Calculated properties

Crystal	Space group	System	Method	Result
Ba1 Lu2 O7 Pr2	P2₁	-	r2SCAN	density 7.69 g/cm³; energy above competing phases 29 meV/atom
MnFe7Co3Al	Pmm2	(001) surface	r2SCAN	surface energy 1.42 J/m2
As4 Sc3 Ti1	Cmmm	-	r2SCAN	formation energy -1.43 eV/atom
Ag2 Cs1 S3 Se1 V1	Pna2₁	-	r2SCAN+rVV10	shear modulus 9 GPa; Young's modulus 23 GPa